Calculated properties

Task: estimate the r2SCAN result for CaLa3Rh8 (R3m).
Answer: interband imaginary permittivity ε″ at 0.5 eV 51, interband imaginary permittivity ε″ at 0.75 eV 61, interband imaginary permittivity ε″ at 1 eV 58, interband imaginary permittivity ε″ at 1.25 eV 47, interband imaginary permittivity ε″ at 1.5 eV 43 and interband imaginary permittivity ε″ at 2 eV 21

Task: estimate the r2SCAN result for Rb2Rh3S4 (Fmmm).
Answer: zz component of the Rb electric-field-gradient tensor in its principal axis system -2.46 ×10²¹ V/m², rubidium electric field gradient (EFG) asymmetry parameter 0.06, unsigned quadrupole coupling constant (QCC) of Rb 7.93 MHz, highest ν_NQR(Rb) 3.97 MHz, zz component of the S electric-field-gradient tensor in its principal axis system -4.85 ×10²¹ V/m² and sulfur electric field gradient (EFG) asymmetry parameter 0.07

Q: What does r2SCAN give for orthorhombic LaTi2Sn (No. 63)?
A: The number of 5d electrons per lanthanum atom in filled states is 2.2, the barycentre of the filled part of the La 5d band referenced to the Fermi energy is -1.42 eV, the number of 4f electrons per lanthanum atom in filled states is 0.1, the barycentre of the filled part of the La 4f band referenced to the Fermi energy is -1.06 eV, the number of 3d electrons per titanium atom in filled states is 2.8 and the barycentre of the filled part of the Ti 3d band referenced to the Fermi energy is -1.13 eV.

Task: estimate the r2SCAN shifted to the HSE06 gap + SOC result for monoclinic KBiSn2Br8 (No. 10).
Answer: refractive index extrapolated to infinite wavelength 2.30, optical permittivity ε_opt 5.28, index of refraction at 589 nm 2.87, zero-frequency electronic birefringence Δn(0) 0.161, birefringence Δn at 589 nm 0.644 and direct optical absorption onset E_onset at 1 μm⁻¹ 1.95 eV

Q: What does r2SCAN+rVV10 give for C10H10N4OS (P-1)?
A: The distance to the convex hull is 248 meV per atom, the cohesive energy of the solid is 4.88 eV atom⁻¹ and the theoretical density is 1.54 g/cm³.

Q: What does r2SCAN give for hexagonal Sc6Sb2P (No. 189)?
A: The hyperbolic bandwidth is 0.00 eV and the interband ε2 averaged over 800–2500 nm is 24.

Task: estimate the r2SCAN result for Li2PdAl (F-43m).
Answer: ⟨q_Bader⟩(Li) 0.84 e, ⟨q_Bader⟩(Pd) -2.50 e and ⟨q_Bader⟩(Al) 0.83 e

Q: What does r2SCAN give for monoclinic RuSbTe (No. 4)?
A: The electron density-of-states effective mass is 5.8 m0, the CB effective density of states at 300 K is 3.5e+20 per cm³, the energy distance from the lowest conduction band to the next is 0.00 eV, the hole effective mass mh* is 1.3 m0, the mdh* is 1.5 m0 and the effective valence band density of states (300 K) is 4.7e+19 per cm³.